{"compound": "B2LuRu3", "space_group": "P6/mmm", "method": "r2SCAN meta-GGA", "remark": "not checked against measurements; the lattice has imaginary phonons at 295 K in one or more functionals", "open Fermi surface sheets as a percentage of total Fermi surface area [%]": 69, "relative Fermi surface area of closed hole-like pockets [%]": 31}
{"compound": "B2 ScCu", "space_group": "Pm-3m", "method": "r2SCAN meta-GGA", "remark": "not checked against measurements", "relative Fermi surface area of closed hole-like pockets [%]": 53, "relative Fermi surface area of closed electron-like pockets [%]": 46}
{"compound": "CaGe2Pt2", "space_group": "P4/nmm", "method": "r2SCAN meta-GGA", "remark": "not checked against measurements; the lattice has imaginary phonons at 295 K in one or more functionals", "open Fermi surface sheets as a percentage of total Fermi surface area [%]": 100}
{"compound": "AlCu2Ti", "space_group": "Fm-3m", "method": "r2SCAN meta-GGA", "remark": "not checked against measurements", "open Fermi surface sheets as a percentage of total Fermi surface area [%]": 100}
{"compound": "Heusler AlNi2V", "method": "r2SCAN meta-GGA", "remark": "not checked against measurements; the lattice has imaginary phonons at 295 K in one or more functionals", "relative Fermi surface area of closed electron-like pockets [%]": 40, "relative Fermi surface area of closed hole-like pockets [%]": 60}
{"compound": "AuCuSn", "space_group": "I4/mmm", "method": "r2SCAN meta-GGA", "remark": "not checked against measurements", "open Fermi surface sheets as a percentage of total Fermi surface area [%]": 94, "relative Fermi surface area of closed electron-like pockets [%]": 2, "relative Fermi surface area of closed hole-like pockets [%]": 4}
{"compound": "Au3Cd", "space_group": "Pm-3m", "method": "r2SCAN meta-GGA", "remark": "not checked against measurements", "open Fermi surface sheets as a percentage of total Fermi surface area [%]": 94, "relative Fermi surface area of closed hole-like pockets [%]": 6}
{"compound": "rocksalt LuS", "space_group": "Fm-3m", "method": "r2SCAN meta-GGA", "remark": "not checked against measurements", "open Fermi surface sheets as a percentage of total Fermi surface area [%]": 93, "relative Fermi surface area of closed electron-like pockets [%]": 7}
{"compound": "β-AgLi", "space_group": "Pm-3m", "method": "r2SCAN meta-GGA", "remark": "not checked against measurements", "open Fermi surface sheets as a percentage of total Fermi surface area [%]": 37, "relative Fermi surface area of closed electron-like pockets [%]": 63}
{"compound": "hexagonal HfPRu", "method": "r2SCAN meta-GGA", "remark": "not checked against measurements; the lattice has imaginary phonons at 295 K in one or more functionals", "open Fermi surface sheets as a percentage of total Fermi surface area [%]": 57, "relative Fermi surface area of closed hole-like pockets [%]": 38, "relative Fermi surface area of closed electron-like pockets [%]": 4}
{"compound": "CdPd", "space_group": "P4/mmm", "method": "r2SCAN meta-GGA", "remark": "not checked against measurements", "open Fermi surface sheets as a percentage of total Fermi surface area [%]": 100}
{"compound": "δ′-Al3Li", "space_group": "Pm-3m", "method": "r2SCAN meta-GGA", "remark": "not checked against measurements", "open Fermi surface sheets as a percentage of total Fermi surface area [%]": 30, "relative Fermi surface area of closed electron-like pockets [%]": 49, "relative Fermi surface area of closed hole-like pockets [%]": 21}
{"compound": "NbAu2", "space_group": "P6/mmm", "method": "r2SCAN meta-GGA", "remark": "not checked against measurements; the lattice has imaginary phonons at 295 K in one or more functionals", "open Fermi surface sheets as a percentage of total Fermi surface area [%]": 48, "relative Fermi surface area of closed electron-like pockets [%]": 27, "relative Fermi surface area of closed hole-like pockets [%]": 24}
{"compound": "NbRh", "space_group": "Pmma", "method": "r2SCAN meta-GGA", "remark": "not checked against measurements; the lattice has imaginary phonons at 295 K in one or more functionals", "open Fermi surface sheets as a percentage of total Fermi surface area [%]": 86, "relative Fermi surface area of closed electron-like pockets [%]": 8, "relative Fermi surface area of closed hole-like pockets [%]": 6}